Simulation summary

We ran DFT (PBEsol) on the TaRu5(10-10) surface (P-62m, hexagonal) (8.2 Å slab) and found that its E_surf is 3.36 J/m².